DFT results

| Compound | Space group | System | Theory | Remark | Smallest-magnitude ¹¹⁹Sn A-tensor principal component [MHz] | A(¹¹⁹Sn) principal value (middle in magnitude) [MHz] | Largest-magnitude principal value of the ¹¹⁹Sn hyperfine tensor [MHz] |
|---|---|---|---|---|---|---|---|
| rutile SnO2 | P42/mnm | Ga on Sn's site, charge +1, spin 1, about C2v symmetry, nucleus: Sn with 6 O at 2.05 to 2.09 Å, 4.86 Å from the atom with the most spin, mean of 4 alike | HSE06 | the isotropic part lacks core polarization | 5.84 | 6.82 | 6.91 |